First-principles data

ScAgZn4 (space group P63mc, #186) by HSE03 -> density of electronic states g(E) within roughly 0.4 eV on either side of the Fermi level 0.434 states/eV per atom
Au8CuIn2 (space group Immm, #71), neutral interstitial Cu (Cu_{i}), supercell of 33 atoms by r2SCAN+SOC -> density of electronic states g(E) within roughly 0.4 eV on either side of the Fermi level 0.312 states/eV per atom
ReAgF6 (space group R-3, #148) by r²SCAN -> density of electronic states g(E) within roughly 0.4 eV on either side of the Fermi level 0.327 states/eV per atom, spin polarisation in the vicinity of the Fermi level 99.84 %, maximum local spin moment 1.123 μ_B
La2Zn2SiGe (space group C2/m) by GGA-PBEsol -> density of electronic states g(E) within roughly 0.4 eV on either side of the Fermi level 0.612 states/eV per atom, isotropic shear modulus μ (Hill approximation) 59.65 GPa, Young's modulus E in the Hill approximation 144.1 GPa, maximum zone-centre vibrational frequency of the computational cell 333.6 cm⁻¹, excess enthalpy over a mechanical mixture of P63/mmc LaZnSi and P63/mmc LaZnGe -0.603 meV atom⁻¹, Poisson's ratio from the Hill-averaged bulk and shear moduli 0.208
Zr2Ga (space group P63/mmc, #194), neutral interstitial Zr (Zr_{i}), supercell of 36 atoms by r²SCAN -> density of electronic states g(E) within roughly 0.4 eV on either side of the Fermi level 0.809 states/eV per atom
HfZrCS (space group P-3m1, #164), neutral interstitial C (C_{i}), supercell of 32 atoms by GGA-PBEsol -> density of electronic states g(E) within roughly 0.4 eV on either side of the Fermi level 0.248 states/eV per atom
HfZr3O (space group R-3m, #166), S-on-O substitution (S_{O}), 1 out of 7 by GGA-PBEsol -> density of electronic states g(E) within roughly 0.4 eV on either side of the Fermi level 0.807 states/eV per atom
Ta5Se8 (space group C2/m, #12) by GGA-PBEsol -> density of electronic states g(E) within roughly 0.4 eV on either side of the Fermi level 0.556 states/eV per atom
Zr3CN2 (space group P-6m2, #187), Mo-on-Zr substitution (Mo_{Zr}) (site 2 of 4), 16.7% Mo substitution by GGA-PBEsol -> density of electronic states g(E) within roughly 0.4 eV on either side of the Fermi level 0.348 states/eV per atom
In5GaTe4Se2 (space group P3m1, #156), Pb-on-In substitution (Pb_{In}) (site 4 of 5), 1 out of 15 by GGA-PBEsol -> density of electronic states g(E) within roughly 0.4 eV on either side of the Fermi level 0.423 states/eV per atom
Sr2N2I (space group C2/c, #15), O-on-N substitution (O_{N}), 1 out of 12 by r2SCAN-L -> density of electronic states g(E) within roughly 0.4 eV on either side of the Fermi level 0.388 states/eV per atom
HfTa3Nb2N6 (space group P3m1), neutral Hf vacancy, 48-atom cell by GGA-PBEsol -> density of electronic states g(E) within roughly 0.4 eV on either side of the Fermi level 0.244 states/eV per atom